First-principles data

With r2SCAN molecular dynamics, we obtain for the recoil ejection of Si from the surface of Si(111), with one OH on each top Si atom (kick along the outward normal to the Si atom, which has 4 Si-Si bonds to the surface and lies 2.92 Å below the highest atom, 1.15 nm² cell at 0 K, one trajectory after a recoil of 13.62 eV) a rise of the Si (at 5.67 fs) of 0.54 Å, a rise of the Si (at 11.76 fs) of 1.07 Å, a rise of the Si (at 17.34 fs) of 1.52 Å, a rise of the Si (at 25 fs) of 2.05 Å, a rise of the Si (at 33.74 fs) of 2.58 Å and a rise of the Si (at 42.36 fs) of 3.06 Å. Calculations on the recoil ejection of Si from the surface of bare CoSi2(111), ending in a Si-Co-Si trilayer (kick along the outward normal to the Si atom, which has 3 Si-Si and 3 Si-Co bonds to the surface and is outermost, 1.10 nm² cell at 0 K, one trajectory after a recoil of 6.962 eV) with r2SCAN molecular dynamics yield a rise of the Si (at 89.27 fs) of 3.53 Å and a rise of the Si (at 121.07 fs) of 4.06 Å.